First-principles data

Compound & Space group & Method & E_f [eV/atom] \\
\hline
Pd15AlSn4 & P4/mmm, tetragonal & DFT-r2SCAN & -0.52 \\
Zr2V17 & R-3m, rhombohedral & DFT-r2SCAN & 0.11 \\
Sc2RuPt3Si4 & P-4m2 & DFT-r2SCAN & -1.02 \\
PuSiPO & Pmc21, orthorhombic & DFT-r2SCAN & -1.31 \\
MgAs2S4 & C2/m, monoclinic & r2SCAN+rVV10 & -0.56 \\
ThMn4Al8 & I4/mmm & DFT-r2SCAN & -0.35 \\
Mg2CdSb2 & P3m1, trigonal & r2SCAN+rVV10 & -0.34 \\
Hf3IrZn2 & P-3m1, trigonal & DFT-r2SCAN & -0.46 \\
HgThF6 & Fm-3m & DFT-r2SCAN & -3.25 \\
Cs2CeF6 & P-3m1, trigonal & DFT-r2SCAN & -3.62 \\
Co(O2)F2 & P2/c, monoclinic & r2SCAN+U+rVV10 & -1.40 \\
LiBaDyTe3 & Cmcm, orthorhombic & r2SCAN+rVV10 & -1.74 \\
Hf4Mn3Ru & P4/mmm, tetragonal & DFT-r2SCAN & -0.22 \\
Rb2Pm2HfSe6 & C2/m & r2SCAN+rVV10 & -1.88 \\
PdSn3 & Cmce, orthorhombic & DFT-r2SCAN & -0.20 \\
Ti5Pt6Cu & Immm, orthorhombic & DFT-r2SCAN & -0.90 \\
Pd2InSn & Imma, orthorhombic & DFT-r2SCAN & -0.47 \\
RbPuSe4 & P4/nbm & r2SCAN+rVV10 & -1.25 \\
C6H14Cl2N2O2Pt & Pc & r2SCAN+rVV10 & -0.25 \\
Cs3CoO4 & Pnma, orthorhombic & r2SCAN+U & -1.33 \\
BaPdPtAs2 & I4/mmm, tetragonal & DFT-r2SCAN & -0.89 \\
TaSeS & R3m, rhombohedral & r2SCAN+rVV10 & -1.07 \\
VPt5 & Cmmm & DFT-r2SCAN & -0.39 \\
ordered W0.5Mo0.5B & I41md, tetragonal & DFT-r2SCAN & -0.46 \\
Sr2Pt3ZnSi4 & P-4m2, tetragonal & DFT-r2SCAN & -0.84 \\
Cs2LiAsBr6 & Fm-3m, cubic & r2SCAN+rVV10 & -1.40 \\
LaPd3Au2 & P6/mmm & DFT-r2SCAN & -0.65 \\
Y2IrCuC & P4/mmm, tetragonal & DFT-r2SCAN & -0.53 \\
CaPd4As2 & Cmmm, orthorhombic & DFT-r2SCAN & -0.66 \\
Y2RuIrIn & Imm2 & DFT-r2SCAN & -0.66 \\
CeNBr & P4/nmm, tetragonal & r2SCAN+rVV10 & -1.99 \\
HoZnIn & P63/mmc, hexagonal & DFT-r2SCAN & -0.53 \\